DFT results

RPBE predicts that hydrogen at the coincidence-lattice interface of copper (111) with the tantalum-terminated (0001) face of WC-type TaN (1 solute per 0.66 nm², 4:3 surface unit cell match, twist angle 30°, TaN strain -0.6% and -0.6%) (remark: the same calculation in r2SCAN missed its lab check; an idealized interface, with no sites tried inside the TaN; the conductor would break within itself first) has a Rice-Wang change in the work of separation per solute atom (negative if embrittling) (solute on the TaN fracture surface) of -1.13 eV.
DFT-r2SCAN predicts that Cu (fcc) sigma-7 (321)[-111] symmetric tilt grain boundary with Ag solute (area per solute atom of 0.96 nm²) (remark: only its sign was checked against measurements) has a Rice-Wang change in the work of separation per solute atom (negative if embrittling) (solute left where the cleavage finds it) of -0.02 eV and a change in the work of separation per area (solute left where the cleavage finds it) of 0.00 J/m².
RPBE gives NiSi (MnP-type), (011) twin boundary, C on Si site (area per solute atom of 0.66 nm²) (remark: not checked against measurements) a Rice-Wang change in the work of separation per solute atom (negative if embrittling) (solute at its most stable site on either fracture surface) of -0.75 eV.
DFT-r2SCAN predicts that sulfur substituted for cobalt at the Σ11 (113)[1-10] symmetrical tilt grain boundary in fluorite-structured CoSi2 (area per solute atom of 0.94 nm²) (remark: not checked against measurements; the host has moments that may be an artifact; the fracture surfaces are metastable) has a Rice-Wang change in the work of separation per solute atom (negative if embrittling) (solute at its most stable site on either fracture surface) of -2.12 eV, a change in the work of separation per area (solute at its most stable site on either fracture surface) of -0.36 J/m² and a free-surface segregation energy from a substitutional site in bulk CoSi2 (negative if bound) (solute at its most stable site on either fracture surface) of -2.99 eV.
DFT-r2SCAN predicts that Mn substituting for Co at the coincidence interface of Si-terminated CoSi2(111) with β-Si3N4(0001) (1 solute per 0.49 nm², 4:1 surface unit cell match, twist angle 0°, Si3N4 strain -1.2% and -1.2%) (remark: this method missed its lab check; an idealized interface, with no sites tried inside the Si3N4; the fracture surfaces are metastable) has a Rice-Wang change in the work of separation per solute atom (negative if embrittling) (solute on the CoSi2 fracture surface) of 0.09 eV and a change in the work of separation per area (solute on the CoSi2 fracture surface) of 0.03 J/m².
DFT-r2SCAN predicts that F at the (530)[001] Σ17 symmetric tilt GB in bcc Mo (area per solute atom of 0.87 nm²) (remark: only its sign was checked against measurements) has a Rice-Wang change in the work of separation per solute atom (negative if embrittling) (solute left where the cleavage finds it) of -3.06 eV and a change in the work of separation per area (solute left where the cleavage finds it) of -0.56 J/m².
DFT-PBEsol gives Al at the symmetric [1-210] tilt grain boundary with (10-12) boundary plane in hcp Ru (area per solute atom of 0.69 nm²) (remark: only its sign in r2SCAN was checked against measurements) a Rice-Wang change in the work of separation per solute atom (negative if embrittling) (solute at its most stable site on either fracture surface) of -0.69 eV.
DFT-PBEsol predicts that interstitial H at the NiAl(110)/Si-terminated 3C-SiC(111) interface (1 solute per 1.16 nm², 10:14 surface unit cell match, twist angle 10.9°, SiC strain 1.4% and -0.6%) (remark: the same calculation in r2SCAN missed its lab check; an idealized interface, with no sites tried inside the SiC; includes a transfer of charge that parted faces wouldn't have) has a Rice-Wang change in the work of separation per solute atom (negative if embrittling) (solute on the SiC fracture surface) of -1.52 eV.
RPBE predicts that substitutional S on Al sites at the (112)[1-10] symmetric tilt grain boundary of θ-phase CuAl2 (area per solute atom of 0.83 nm²) (remark: not checked against measurements; the fracture surfaces are metastable) has a Rice-Wang change in the work of separation per solute atom (negative if embrittling) (solute left where the cleavage finds it) of -1.47 eV.
DFT-r2SCAN predicts that Mg at the Σ11 (113)[1-10] symmetric tilt grain boundary of fcc Rh (area per solute atom of 0.84 nm²) (remark: only its sign was checked against measurements) has a Rice-Wang change in the work of separation per solute atom (negative if embrittling) (solute at its most stable site on either fracture surface) of -0.69 eV and a change in the work of separation per area (solute at its most stable site on either fracture surface) of -0.13 J/m².
DFT-r2SCAN predicts that N at the coincidence interface of Rh(111) with N-terminated WC-type TaN(0001) (1 solute per 1.00 nm², 16:13 surface unit cell match, twist angle 13.9°, TaN strain 1.5% and 1.5%) (remark: this method missed its lab check; an idealized interface, with no sites tried inside the TaN; the host has moments that may be an artifact; the fracture surfaces are metastable) has a Rice-Wang change in the work of separation per solute atom (negative if embrittling) (solute on the TaN fracture surface) of -0.39 eV and a change in the work of separation per area (solute on the TaN fracture surface) of -0.06 J/m².
RPBE predicts that Cl substituting for Si at the (114)[1-10] symmetric tilt grain boundary in C11b WSi2 (one solute atom per 0.82 nm²) (remark: not checked against measurements) has a Rice-Wang change in the work of separation per solute atom (negative if embrittling) (solute left where the cleavage finds it) of -2.97 eV.
DFT-PBEsol predicts that the Mn atom at the Cu/Ta2N coincidence interface with Cu(111) parallel to Ta-terminated trigonal Ta2N(0001) (1 solute per 0.72 nm², 13:9 surface unit cell match, twist angle 13.9°, Ta2N strain -1.2% and -1.2%) (remark: the same calculation in r2SCAN missed its lab check; an idealized interface, with no sites tried inside the Ta2N; the conductor would break within itself first) has a Rice-Wang change in the work of separation per solute atom (negative if embrittling) (solute on the Ta2N fracture surface) of 0.45 eV.
DFT-PBEsol predicts that an interstitial N atom at the commensurate interface between the Si-terminated (111) surfaces of NiSi2 and 3C-SiC (1 solute per 1.13 nm², 9:13 surface unit cell match, twist angle 13.9°, SiC strain 2.9% and 2.9%) (remark: the same calculation in r2SCAN missed its lab check; an idealized interface, with no sites tried inside the SiC; the conductor would break within itself first) has a Rice-Wang change in the work of separation per solute atom (negative if embrittling) (solute on the NiSi2 fracture surface) of 0.71 eV.
RPBE predicts that interstitial N at the coherent interface of C54 TiSi2(001) with O-terminated α-quartz SiO2(0001) (1 solute per 0.59 nm², 1:1 surface-cell coincidence, twist 0.1°, SiO2 strain -2.9% and -3.4%, axes set so that a < b < c) (remark: the same calculation in r2SCAN missed its lab check; an idealized interface, with no sites tried inside the SiO2; the conductor would break within itself first; the fracture surfaces are metastable; the bare oxygen-rich face may have a lower form) has a Rice-Wang change in the work of separation per solute atom (negative if embrittling) (solute on the TiSi2 fracture surface) of 0.11 eV.
DFT-r2SCAN predicts that interstitial nitrogen impurity at the Σ5 (210)[001] symmetric tilt grain boundary of CsCl-type RuAl (area per solute atom of 1.19 nm²) (remark: not checked against measurements; the host has moments that may be an artifact) has a Rice-Wang change in the work of separation per solute atom (negative if embrittling) (solute at its most stable site on either fracture surface) of -1.08 eV, a change in the work of separation per area (solute at its most stable site on either fracture surface) of -0.14 J/m² and a free-surface segregation energy from an interstitial site in bulk RuAl (negative if bound) (solute at its most stable site on either fracture surface) of -1.21 eV.
DFT-r2SCAN gives N at the Rh(111)/TiN(111) coincidence interface with Ti-terminated TiN (1 solute per 1.00 nm², 16:13 surface unit cell match, twist angle 13.9°, TiN strain -0.4% and -0.4%) (remark: this method missed its lab check; an idealized interface, with no sites tried inside the TiN; the conductor would break within itself first) a Rice-Wang change in the work of separation per solute atom (negative if embrittling) (solute on the TiN fracture surface) of -2.33 eV and a change in the work of separation per area (solute on the TiN fracture surface) of -0.37 J/m².
DFT-PBEsol predicts that interfacial H in the Ru(0001)/Ti-TiN(111) coincidence interface (Ti-terminated TiN) (1 solute per 1.01 nm², 16:13 surface unit cell match, twist angle 13.9°, TiN strain 0.3% and 0.3%) (remark: the same calculation in r2SCAN missed its lab check; an idealized interface, with no sites tried inside the TiN; the conductor would break within itself first) has a Rice-Wang change in the work of separation per solute atom (negative if embrittling) (solute on the TiN fracture surface) of -1.01 eV.
RPBE predicts that As substituting for Si at the (113) twin boundary in C54 TiSi2 (one solute atom per 0.72 nm², with a the shortest axis and c the longest) (remark: not checked against measurements; the fracture surfaces are metastable) has a Rice-Wang change in the work of separation per solute atom (negative if embrittling) (solute at its most stable site on either fracture surface) of -0.97 eV.
DFT-PBEsol gives Cu-for-Sc substitution at the Σ3 (112)[1-10] STGB of L1_2 Al3Sc (area per solute atom of 1.64 nm²) (remark: not checked against measurements; the cut leaves faces that lie above the crystal's plain ones) a Rice-Wang change in the work of separation per solute atom (negative if embrittling) (solute at its most stable site on either fracture surface) of -0.93 eV.
DFT-r2SCAN predicts that N segregated at the Σ9 (114)[1-10] symmetric tilt grain boundary in fcc Ir (area per solute atom of 1.25 nm²) (remark: only its sign was checked against measurements; the parted cell's thin grains changed as it relaxed) has a Rice-Wang change in the work of separation per solute atom (negative if embrittling) (solute at its most stable site on either fracture surface) of -1.87 eV and a change in the work of separation per area (solute at its most stable site on either fracture surface) of -0.24 J/m².
DFT-r2SCAN gives interstitial F at the metastable form of the coincidence interface of IrAl(110) with O-terminated α-quartz SiO2(0001) (1 solute per 1.27 nm², 10:6 surface unit cell match, twist angle 0°, SiO2 strain 1.4% and -0.6%) (remark: this method missed its lab check; an idealized interface, with no sites tried inside the SiO2; the partner has distorted; the clean interface may be only metastable; the host has moments that may be an artifact; the conductor would break within itself first; the fracture surfaces are metastable; the bare oxygen-rich face may have a lower form) a Rice-Wang change in the work of separation per solute atom (negative if embrittling) (solute on the IrAl fracture surface) of -1.52 eV and a change in the work of separation per area (solute on the IrAl fracture surface) of -0.19 J/m².
DFT-r2SCAN predicts that MoSi2 (C11b), (112)[1-10] symmetric tilt GB, Zn on Mo site (area per solute atom of 0.82 nm²) (remark: not checked against measurements) has a Rice-Wang change in the work of separation per solute atom (negative if embrittling) (solute at its most stable site on either fracture surface) of -2.37 eV, a change in the work of separation per area (solute at its most stable site on either fracture surface) of -0.46 J/m² and a free-surface segregation energy from a substitutional site in bulk MoSi2 (negative if bound) (solute at its most stable site on either fracture surface) of -3.45 eV.
DFT-PBEsol predicts that H at the Mo(110)/N-terminated wurtzite AlN(000-1) coincidence interface (1 solute per 0.84 nm², 6:5 surface unit cell match, twist angle 19.5°, AlN strain 1.4% and -0.6%) (remark: the same calculation in r2SCAN missed its lab check; an idealized interface, with no sites tried inside the AlN) has a Rice-Wang change in the work of separation per solute atom (negative if embrittling) (solute on the Mo fracture surface) of -0.80 eV.